r2SCAN+rVV10 predicts that BaCaAs (I4/mmm) has a Ba 5d PDOS at E_F (states/eV/Ba atom) of 0.37, a Ca 3d PDOS at E_F (states/eV/Ca atom) of 0.081, an As 4s PDOS at E_F (states/eV/As atom) of 0.004 and an As 4p PDOS at E_F (states/eV/As atom) of 0.046.
r²SCAN predicts that Cu6Zn2Ge (P-1) has a Cu 3d PDOS at E_F (states/eV/Cu atom) of 0.076, a Zn 3d PDOS at E_F (states/eV/Zn atom) of 0.007, a Ge 4s PDOS at E_F (states/eV/Ge atom) of 0.072 and a Ge 4p PDOS at E_F (states/eV/Ge atom) of 0.33.
r²SCAN gives TiNi₆Ga (P4/mmm, tetragonal) a Ti 3d PDOS at E_F (states/eV/Ti atom) of 0.18, a Ni 3d PDOS at E_F (states/eV/Ni atom) of 0.69, a Ga 4s PDOS at E_F (states/eV/Ga atom) of 0.021 and a Ga 4p PDOS at E_F (states/eV/Ga atom) of 0.11.
r²SCAN gives Ti₂NbIr (Ama2, orthorhombic) a Ti 3d PDOS at E_F (states/eV/Ti atom) of 0.83, a Nb 4d PDOS at E_F (states/eV/Nb atom) of 0.67 and an Ir 5d PDOS at E_F (states/eV/Ir atom) of 0.32.
r²SCAN gives Y₈RhGa₂ (C2/m, monoclinic) an Y 4d PDOS at E_F (states/eV/Y atom) of 0.75, a Rh 4d PDOS at E_F (states/eV/Rh atom) of 0.26, a Ga 4s PDOS at E_F (states/eV/Ga atom) of 0.014 and a Ga 4p PDOS at E_F (states/eV/Ga atom) of 0.28.
r²SCAN gives NiPdAl2 (P4/mmm) a Ni 3d PDOS at E_F (states/eV/Ni atom) of 0.51, a Pd 4d PDOS at E_F (states/eV/Pd atom) of 0.18 and an Al 3p PDOS at E_F (states/eV/Al atom) of 0.26.
r²SCAN gives LaTcRhSi2 (I-4m2) a La 5d PDOS at E_F (states/eV/La atom) of 0.58, a La 4f PDOS at E_F (states/eV/La atom) of 0.070, a Tc 4d PDOS at E_F (states/eV/Tc atom) of 0.82, a Rh 4d PDOS at E_F (states/eV/Rh atom) of 0.20 and a Si 3p PDOS at E_F (states/eV/Si atom) of 0.19.
r²SCAN predicts that TiMnAs2 (P-3m1) has a Ti 3d PDOS at E_F (states/eV/Ti atom) of 0.89, a Mn 3d PDOS at E_F (states/eV/Mn atom) of 0.35, an As 4s PDOS at E_F (states/eV/As atom) of 0.012 and an As 4p PDOS at E_F (states/eV/As atom) of 0.19.
r²SCAN predicts that Co₆Al₁₉ (C2/m, monoclinic) has a Co 3d PDOS at E_F (states/eV/Co atom) of 0.45 and an Al 3p PDOS at E_F (states/eV/Al atom) of 0.16.
r2SCAN+U predicts that Na₄V₂(PO₄)₃ (Cc, monoclinic) has a V 3d PDOS at E_F (states/eV/V atom) of 2.43, a P 3p PDOS at E_F (states/eV/P atom) of 0.011 and an O 2p PDOS at E_F (states/eV/O atom) of 0.059.
r²SCAN predicts that InGa₅Al (P4/mmm, tetragonal) has an In 5s PDOS at E_F (states/eV/In atom) of 0.11, an In 5p PDOS at E_F (states/eV/In atom) of 0.25, a Ga 4s PDOS at E_F (states/eV/Ga atom) of 0.099, a Ga 4p PDOS at E_F (states/eV/Ga atom) of 0.23 and an Al 3p PDOS at E_F (states/eV/Al atom) of 0.17.
r²SCAN predicts that TiPt₂ (Cmcm, orthorhombic) has a Ti 3d PDOS at E_F (states/eV/Ti atom) of 1.12 and a Pt 5d PDOS at E_F (states/eV/Pt atom) of 0.40.
r²SCAN gives ordered Ba₀.₅Sr₀.₅Pt₄B (P6/mmm, hexagonal) a Ba 5d PDOS at E_F (states/eV/Ba atom) of 0.10, a Sr 4d PDOS at E_F (states/eV/Sr atom) of 0.066, a Pt 5d PDOS at E_F (states/eV/Pt atom) of 0.49 and a B 2p PDOS at E_F (states/eV/B atom) of 0.17.
r²SCAN gives Y₂Hf₅Ir₃ (Cmc2₁, orthorhombic) an Y 4d PDOS at E_F (states/eV/Y atom) of 0.93, a Hf 5d PDOS at E_F (states/eV/Hf atom) of 0.79 and an Ir 5d PDOS at E_F (states/eV/Ir atom) of 0.21.
r²SCAN gives Sc₂Pd₄GaSn (R3̄m, rhombohedral) a Sc 3d PDOS at E_F (states/eV/Sc atom) of 0.59, a Pd 4d PDOS at E_F (states/eV/Pd atom) of 0.25, a Ga 4s PDOS at E_F (states/eV/Ga atom) of 0.044, a Ga 4p PDOS at E_F (states/eV/Ga atom) of 0.66, a Sn 5s PDOS at E_F (states/eV/Sn atom) of 0.053 and a Sn 5p PDOS at E_F (states/eV/Sn atom) of 0.38.
r²SCAN gives DyMn₂Ge₂ (I4/mmm, tetragonal) a Dy 5d PDOS at E_F (states/eV/Dy atom) of 0.65, a Mn 3d PDOS at E_F (states/eV/Mn atom) of 0.60, a Ge 4s PDOS at E_F (states/eV/Ge atom) of 0.029 and a Ge 4p PDOS at E_F (states/eV/Ge atom) of 0.18.
r²SCAN predicts that Hf6Co7Al16 (Fm-3m) has a Hf 5d PDOS at E_F (states/eV/Hf atom) of 0.88, a Co 3d PDOS at E_F (states/eV/Co atom) of 0.86 and an Al 3p PDOS at E_F (states/eV/Al atom) of 0.23.
r²SCAN predicts that Sr2Zn4Sn3Bi (P-4m2) has a Sr 4d PDOS at E_F (states/eV/Sr atom) of 0.14, a Zn 3d PDOS at E_F (states/eV/Zn atom) of 0.007, a Sn 5s PDOS at E_F (states/eV/Sn atom) of 0.022, a Sn 5p PDOS at E_F (states/eV/Sn atom) of 0.34, a Bi 6s PDOS at E_F (states/eV/Bi atom) of 0.037 and a Bi 6p PDOS at E_F (states/eV/Bi atom) of 0.27.
r²SCAN gives V₈MoRu₂ (C2/m, monoclinic) a V 3d PDOS at E_F (states/eV/V atom) of 0.60, a Mo 4d PDOS at E_F (states/eV/Mo atom) of 0.22 and a Ru 4d PDOS at E_F (states/eV/Ru atom) of 0.18.
r2SCAN+rVV10 gives MnRhBi₃ (Cmmm, orthorhombic) a Mn 3d PDOS at E_F (states/eV/Mn atom) of 0.24, a Rh 4d PDOS at E_F (states/eV/Rh atom) of 0.34, a Bi 6s PDOS at E_F (states/eV/Bi atom) of 0.027 and a Bi 6p PDOS at E_F (states/eV/Bi atom) of 0.37.
r²SCAN predicts that Cr₂Ir₃Zn (P4/mmm, tetragonal) has a Cr 3d PDOS at E_F (states/eV/Cr atom) of 0.84, an Ir 5d PDOS at E_F (states/eV/Ir atom) of 0.65 and a Zn 3d PDOS at E_F (states/eV/Zn atom) of 0.016.
r²SCAN gives Yb₂W₂C₃ (C2/m, monoclinic) an Yb 5d PDOS at E_F (states/eV/Yb atom) of 0.22, an Yb 4f PDOS at E_F (states/eV/Yb atom) of 2.84, a W 5d PDOS at E_F (states/eV/W atom) of 0.34 and a C 2p PDOS at E_F (states/eV/C atom) of 0.10.
r²SCAN gives Ta₂Zn₃Al₃ (Pmmm, orthorhombic) a Ta 5d PDOS at E_F (states/eV/Ta atom) of 0.73, a Zn 3d PDOS at E_F (states/eV/Zn atom) of 0.014 and an Al 3p PDOS at E_F (states/eV/Al atom) of 0.16.
r²SCAN predicts that V₈C₂N (C2/m, monoclinic) has a V 3d PDOS at E_F (states/eV/V atom) of 0.75, a C 2p PDOS at E_F (states/eV/C atom) of 0.054 and a N 2p PDOS at E_F (states/eV/N atom) of 0.054.
r²SCAN gives HfTaCo₂Ir₂Zn₂ (P4̄m2, tetragonal) a Hf 5d PDOS at E_F (states/eV/Hf atom) of 0.33, a Ta 5d PDOS at E_F (states/eV/Ta atom) of 0.34, a Co 3d PDOS at E_F (states/eV/Co atom) of 0.25, an Ir 5d PDOS at E_F (states/eV/Ir atom) of 0.21 and a Zn 3d PDOS at E_F (states/eV/Zn atom) of 0.009.
r2SCAN+U gives Sr₄Ca₄Mn₅Fe₃O₂₄ (P1, triclinic) a Sr 4d PDOS at E_F (states/eV/Sr atom) of 0.002, a Ca 3d PDOS at E_F (states/eV/Ca atom) of 0.003, a Mn 3d PDOS at E_F (states/eV/Mn atom) of 0.033, a Fe 3d PDOS at E_F (states/eV/Fe atom) of 0.15 and an O 2p PDOS at E_F (states/eV/O atom) of 0.089.
r²SCAN gives SrRh₃ (R3̄m, rhombohedral) a Sr 4d PDOS at E_F (states/eV/Sr atom) of 0.21 and a Rh 4d PDOS at E_F (states/eV/Rh atom) of 1.18.
r²SCAN predicts that Mn₂FeGa (Fm3̄m, cubic) has a Mn 3d PDOS at E_F (states/eV/Mn atom) of 0.54, a Fe 3d PDOS at E_F (states/eV/Fe atom) of 0.64, a Ga 4s PDOS at E_F (states/eV/Ga atom) of 0.021 and a Ga 4p PDOS at E_F (states/eV/Ga atom) of 0.26.
r²SCAN gives RhRuO4 (Cmmm) a Rh 4d PDOS at E_F (states/eV/Rh atom) of 0.39, a Ru 4d PDOS at E_F (states/eV/Ru atom) of 0.43 and an O 2p PDOS at E_F (states/eV/O atom) of 0.15.
r²SCAN predicts that Ti₂CuAu (P4mm, tetragonal) has a Ti 3d PDOS at E_F (states/eV/Ti atom) of 0.67, a Cu 3d PDOS at E_F (states/eV/Cu atom) of 0.056 and an Au 5d PDOS at E_F (states/eV/Au atom) of 0.047.
r²SCAN gives Sc₃RhGa₃Sn₂ (P6̄2m, hexagonal) a Sc 3d PDOS at E_F (states/eV/Sc atom) of 0.54, a Rh 4d PDOS at E_F (states/eV/Rh atom) of 0.19, a Ga 4s PDOS at E_F (states/eV/Ga atom) of 0.017, a Ga 4p PDOS at E_F (states/eV/Ga atom) of 0.11, a Sn 5s PDOS at E_F (states/eV/Sn atom) of 0.008 and a Sn 5p PDOS at E_F (states/eV/Sn atom) of 0.082.
r²SCAN gives La₃IrGa₃Ge₂ (P6̄2m, hexagonal) a Ge 4p PDOS at E_F (states/eV/Ge atom) of 0.093.